Calculated properties

Crystal & Space group & System & Theory & Remark & Result \\
\hline
Co$_5$Pt$_2$Cu & P3m1, trigonal & (0001) biaxial strain, ε = +1% & DFT-LDA & - & average DOS within approximately ±0.2 eV of the Fermi level 0.923 states/eV per atom; degree of spin polarisation around E$_F$ -58.97 %; highest spin magnetic moment among all atomic sites 1.824 μ_B \\
InVP2Cl2 & Pm & - & DFT-LDA & doubtful: it includes the strain energy of another functional's geometry & formation enthalpy -0.55 eV per atom \\
PdNiGe2 & P21/m & - & DFT-LDA & - & average DOS within approximately ±0.2 eV of the Fermi level 0.355 states/eV per atom \\
Pb$_2$Si$_3$C$_5$ & P3m1, trigonal & - & LAK & - & average electron effective mass 0.18 m₀ \\